formula, symmetry, case, theory, volume [Å³ per atom]
RaBi2O6, #162, -, HSE06, 18
TaV7, #139, at 8 GPa, PBEsol, 13